Simulation summary

crystal & symmetry & case & measured & theory & remark & result \\
\hline
layered hexagonal AlN & P63/mmc & - & AlN (P63mc): electronic permittivity = 4.6, refractive index = 2.11 (at 1550 nm, 300 K) & DFT (PBEsol) & - & mean electronic relative permittivity 4.671; long-wavelength refractive index (mean over directions) 2.161; birefringence (extraordinary less ordinary index) 0.110 \\
wurtzite ZnTe & P63mc & +0.8% biaxial strain in the (0001) plane & unstrained ZnTe (zincblende, F-43m): electronic permittivity = 7.3 & DFT (PBE) & doubtful & mean electronic relative permittivity 8.841 \\
HfZrS4 & #164 & (0001)-plane biaxial strain: +3% & - & PBE+D3(BJ) & doubtful & mean electronic relative permittivity 8.830; long-wavelength refractive index (mean over directions) 2.972 \\
YInN2 & #129 & - & - & DFT (PBE) & doubtful & mean electronic relative permittivity 10.01; long-wavelength refractive index (mean over directions) 3.164 \\